First-principles data

formula, case, method, remark, result
m-HfO2, "hydrogen interstitial defect, charge +1, atom: Hf with 7 O at 2.07 to 2.18 Å and 1 H at 2.35 Å, 2.3 Å from the defect", r2SCAN ΔSCF, "such values missed their lab check, which had only other elements; the frozen core may make Hf's shifts 10 to 20% too large", ΔEB(Hf 4f) relative to the perfect crystal 0.37 eV; Hf 4f initial-state CLS vs. defect-free bulk 0.36 eV; final-state relaxation contribution to the Hf 4f BE shift from the perfect-lattice value 0.01 eV
HfO2 on SiO2 (both amorphous), Hf atom (bonded to 5 O at 1.93 to 2.13 Å; 2.0 Å from the defect's centre; 1.3 Å into the amorphous HfO2 from the interface) at an O vacancy (charge +2; 0.3 Å into the amorphous HfO2 from the interface) in a stack, r2SCAN ΔSCF on HSE06 geometries, atoms' shifts narrowly missed their lab check; one small model of the interface; includes a wider rearrangement of the stack; atoms move off their sites; the frozen core made Hf's shifts 21% too large in test molecules, Hf 4f core-level shift relative to the same atom in the defect-free structure 1.09 eV